First-principles data

## a-SiO2 terminated by OH at an areal density of 4.1 nm⁻², band of the antisymmetric C-H stretch of CH3 bonded to C (mixed with the antisymmetric C-H stretch of CH3 bonded to N; 3 modes per cell) at the reacting site before the step (O)2Hf(NEtMe)2* + H2O → (O)2Hf(NEtMe)(OH)* + HNEtMe (earlier: Hf(NEtMe)4 binds at O-H and loses NEtMe as HNEtMe, then the grafted group loses NEtMe as HNEtMe to another O-H), 1.5 nm² cell
r²SCAN+rVV10 results
remark: not checked against measurements; one small patch, and a learned potential made the glass
infrared band strength per cell for out-of-plane polarisation: 3.5 km/mol